Crystal	Symmetry	Method	Bulk modulus [GPa]
NbCoCu4	F-43m, #216	SevenNet-0 (machine-learned potential)	144